Simulation summary

According to DFT (PBEsol), LiBa2AuAs2 (P-6m2) has a bulk modulus of 49 GPa.

At the PET-OMat-S (machine-learned potential) level, V₄W (I4/m, tetragonal) shows a c44 of 19.39 GPa, a Poisson's ratio (Hill) of 0.426, a polycrystalline longitudinal elastic wave velocity v_l of 4.968 km/s, a polycrystalline transverse sound velocity of 1.787 km/s and a Debye temperature Θ_D from the average sound velocity of 250.8 K.

At the DFT (PBEsol) level, NdSiO (C2/m, monoclinic) (remark: not the ground state) shows a density of 5.743 g/cm3, a mean nearest-neighbour (NN) spacing of 2.324 Å, a lattice constant a of 6.650 Å, a cell length b of 3.840 Å, a lattice constant c of 8.812 Å and an angle between the a and c axes of the conventional cell of 104.5 degrees.

At the HSE06 hybrid DFT level, MgAlInPbO₆ (R3, rhombohedral) shows a theoretical VBM–CBM gap of 2.94 eV.

At the evGW0@r2SCAN level, Pb₃S₂Te (P3̄m1, trigonal) shows a theoretical smallest valence-to-conduction band gap at the same k-point of 0.840 eV.

According to DFT (PBEsol), Ag₆AsPS₆ (R3, rhombohedral) has an E_form of -0.10 eV atom⁻¹.

According to HSE06+D3, C6H6N2O4S (Cc) has a theoretical smallest valence-to-conduction band gap at the same k-point of 3.925 eV.

According to DFT (PBEsol), ZrTiPd₂Si₂ (R3m, rhombohedral) has a bulk modulus of 156 GPa.

At the DFT (PBEsol) level, PtAg₃ (Pm3̄m, cubic) shows a Fermi-surface average of v_F of 8.202 10⁵ m/s, a Hill-averaged shear modulus G_H of 43.48 GPa, a polycrystalline Young's modulus (Hill) of 119.2 GPa, a c11 of 184.7 GPa, a c12 of 137.8 GPa and a c44 of 65.64 GPa.

According to GW (G₀W₀@HSE06), AgHg₂GaSe₃S (Cm, monoclinic) has a theoretical VBM–CBM gap of 0.71 eV.

According to v2-sregTM, FeCo2Rh (Pmm2) (remark: not the ground state) has a density of states within about 0.2 eV of the Fermi energy of 0.975 states/eV per atom, a Fermi-surface average of v_F of 2.929 10⁵ m/s, an electron spin polarization in an energy window around E_F of -27.70 % and a largest local magnetic moment (spin contribution) of 2.705 μB.

At the HSE06 hybrid DFT level, Ni₂W₂Si₃Ge (P4mm, tetragonal) (under +4.5% shear between [100] and [001]) shows a theoretical VBM–CBM gap of 0.00 eV.